adsorbate-free Co (0001) facet, surface Co atom (bonded to 9 Co, and to O of the adsorbate; 0.1 Å above the adsorbate-free surface's top heavy atom) beside intact adsorbed tricarbonyl(1,3-cyclohexadiene)ruthenium, areal coverage of 1.19 per square nanometer by r2SCAN+rVV10 -> lower end of the Co–Co bond-length range 2.38 Å, length of the longest cobalt–cobalt bond 2.50 Å, cobalt–oxygen bond distance to the adsorbate 2.18 Å